The recoil ejection of S from the surface of reconstructed bare monoclinic HfO$_{2}$(001) with O then replaced by S at 11.4 per nm² (T = 0 K, cell area A = 1.06 nm², outward recoil ⊥ surface, S bound to 6 substrate Hf atoms, height −1.84 Å relative to the topmost atom) was studied in DFT-r2SCAN (remark: not checked against measurements), where its frozen-geometry removal energy E$_{rem}$ of neutral S equals 6.62 eV.